{"compound": "a-HfO2 (6.7 OH/nm²)", "system": "reaction O-H* + Ru(tmm)(CO)3 → O-Ru(CO)3(tmm·H)* (Ru(tmm)(CO)3 = tricarbonyl(trimethylenemethane)ruthenium) at a full inhibitor layer of (dimethylamino)trimethylsilane (bound by SiMe3(NMe2) + H* → SiC3H9* + C2H7N; 2.5 per nm²), 10 Pa gas pressure, 1.19 nm² cell", "method": "transition-state theory on rev-vdW-DF2//r²SCAN+rVV10", "remark": "not checked against measurements; from a constrained structure, not a true saddle; one patch of a glass that a learned potential made; with estimated vibrations", "Arrhenius activation energy referenced to the adsorbed state at 250 °C [eV]": 2.26, "log10 of the rate constant from the adsorbed state in s⁻¹ at 250 °C": -9.9, "log10(k_−1/s⁻¹) for the reverse step at 250 °C": 4.2, "log10 of the gross forward rate per site in s⁻¹ at 250 °C, not corrected for the reverse reaction": -19.0}
{"compound": "bcc-W(110)/B1-TiN(001)/bcc-W(110) trilayer with 2 atomic layers of TiN", "system": "stacking sequence from the bottom, 15:12:15 surface-cell match, coherency strain at most 2.2%, relative azimuthal rotation of close-packed rows between neighbours 8° then 8°", "method": "r2SCAN", "remark": "this method missed its lab check; an idealized interface", "interface work of adhesion, TiN/top W [J/m²]": 2.16}
{"compound": "In2O3 with an amorphous structure", "system": "O atom (neighbours In at 2.07 Å (which has 5 O), In at 2.11 Å (5 O), In at 2.14 Å (6 O)), pristine structure from quench run 3", "method": "r2SCAN", "remark": "not checked against measurements; a learned potential made the glass", "O 1s binding energy shift without final-state effects, relative to the O average in the defect-free film [eV]": -0.09}
{"compound": "H_i in an Ru(0001)/a-Al2O3/Ru(0001) stack", "system": "in the electrode, 3.1 Å from interface 1, 10.5×10¹³ cm⁻²", "method": "LAK", "remark": "one site in one model; only its sign was checked against measurements", "Δφ_bn (positive if EWF rises) [eV]": 0.01}
{"compound": "α-cristobalite SiO2(101) with 4.9 F per nm²", "system": "etch step (*O)2SiF2 + HF(g) + HF(g) → (*O)SiF3 + *OH + HF(g) (HF breaking the Si-O back bond, with a second HF as the proton's relay; once the site has reacted with 1 HF), 1.63 nm² cell", "method": "r²SCAN+rVV10", "remark": "this method missed its lab check on barriers", "activation barrier relative to the adsorbed reactants [eV]": 0.80, "transition-state energy relative to the separated reactants [eV]": 0.09, "reverse activation energy relative to the adsorbed products [eV]": 0.67}
{"compound": "amorphous SiOₓ with x = 1.75 (modelled as Si40O70)", "system": "one H2 molecule, at one cell's lowest site, centred 3.08 Å from the nearest atom of the undisturbed glass, closest contact H to O 2.72 Å, at rest", "method": "r²SCAN+rVV10", "remark": "the glass is a bond-switching model", "q_Bader(molecule) [e]": 0.00, "intramolecular bond length [Å]": 0.747, "maximum host-atom displacement [Å]": 0.02, "glass deformation energy E_def [eV]": 0.00}
{"compound": "*CHCCH + *O → *CHCC + *OH on Mo(111)", "method": "r²SCAN+rVV10//rev-vdW-DF2", "remark": "the same calculation in rev-vdW-DF2 missed its lab check", "activation barrier from reactants adsorbed at infinite separation [eV]": 1.27}
{"compound": "reaction SiHI* → SiH* + I* on Si-terminated ZrSi2(021) (axes c < a < b)", "method": "rev-vdW-DF2", "remark": "not checked against measurements", "ΔE of reaction with adsorbates at infinite separation [eV]": -0.95}
{"compound": "Hf0.75Zr0.25O2 in the polar orthorhombic phase (space group Pca2_1, No. 29) with uncompensated V_O on 4.69% of O sites", "system": "fully relaxed, one Hf24Zr8O61 special quasirandom structure (SQS), single-domain, x_1 along the long axis and x_3 along P, with P referenced to fluorite", "method": "LDA", "remark": "not checked against measurements", "d33 [pm/V]": -4.5, "d31 [pm/V]": -0.1, "d32 [pm/V]": -1.9, "d15 [pm/V]": -1.1, "d24 [pm/V]": 8.0, "substrate-clamped piezoelectric response d33,f along c [pm/V]": -5.29}
{"compound": "the reaction CH2CH(CH2)O* + O* → CH2CH(CH)O* + OH* on Ir(211)", "method": "rev-vdW-DF2", "length of the breaking C-H bond in the transition state [Å]": 1.53, "length of the forming H-O bond in the transition state [Å]": 1.21, "ν‡ (magnitude of the imaginary frequency, fixed slab) [cm^-1]": 1626, "net QTAIM charge on the adsorbate in the transition state [e]": -1.16, "ZPE difference between transition state and initial state [eV]": -0.17}
{"compound": "an isolated pair of neutral H and He atoms", "system": "lowest electronic state found, relative to the separate atoms", "method": "scalar-relativistic CCSD(T)", "remark": "not checked against measurements", "V(r = 0.6 Å) [eV]": 6.376, "V(r = 0.7 Å) [eV]": 4.686, "V(r = 0.8 Å) [eV]": 3.520, "V(r = 0.9 Å) [eV]": 2.663, "V(r = 1 Å) [eV]": 2.014, "V(r = 1.1 Å) [eV]": 1.520}
{"compound": "uncharged aqueous species [SnCl3(OH)(H2O)2]", "system": "geometry: octahedral, multiplicity: 1", "method": "B3LYP-D4/C-PCM with no outer waters", "largest harmonic wavenumber [cm^-1]": 3786}
{"compound": "diamond cubic Si", "space_group": "Fd-3m", "system": "vanadium (V, which isn't a vacancy) on Si's site, in its lowest form at each charge", "method": "r2SCAN", "one third of the trace of the isotropic elastic dipole tensor, Tr(P)/3, in the -1 charge state with the Fermi energy at the valence-band edge (positive if the defect expands the lattice) [eV]": 3.4}
{"compound": "amorphous In-Ga oxide (In:Ga = 3:1)", "system": "O atom (neighbours Ga at 1.88 Å (which has 4 O), Ga at 1.91 Å (4 O), In at 2.19 Å (5 O), In at 2.55 Å (6 O); 2.25 Å from the defect) at an O vacancy (charge +2; the missing O was bonded to 4 In and 1 Ga; nearest metals Ga at 2.2 Å, In at 2.2 Å, In at 2.4 Å, In at 2.5 Å and In at 2.6 Å)", "method": "LAK on r²SCAN geometries", "remark": "such values missed their lab check; a learned potential made the glass; includes a lasting rearrangement of the glass", "¹⁷O quadrupole coupling constant (C_Q) [MHz]": -2.23, "quadrupolar asymmetry": 0.74}
{"compound": "free pair of neutral boron and manganese atoms", "system": "lowest state found, classical two-body scattering using the repulsive portion of V(R), COM collision energy", "method": "scalar-relativistic PBE0", "remark": "not checked against measurements", "σ_m at 100 eV [Å²]": 1.76, "σ_m at 300 eV [Å²]": 0.993, "σ_m at 1000 eV [Å²]": 0.428, "σ_m at 3000 eV [Å²]": 0.171}
{"compound": "low-density amorphous structure of InGaZnO4 at 4.75 grams per cubic centimetre", "system": "Zn atom (bonded to 4 O at 1.85 to 2.03 Å), pristine structure from quench run 7", "method": "r2SCAN", "remark": "such values missed their lab check; a learned potential made the glass", "⁶⁷Zn quadrupole coupling constant (C_Q) [MHz]": -28.5, "quadrupolar asymmetry": 0.58}